## Sc3RhNi2SiGe2 (Amm2)
LDA results
remark: doubtful: it includes the strain energy of another functional's geometry
mixing energy relative to Sc₃RhNi₂Ge₃ and Sc₃RhNi₂Si₃ in the Amm2 structure: -21.50 meV/atom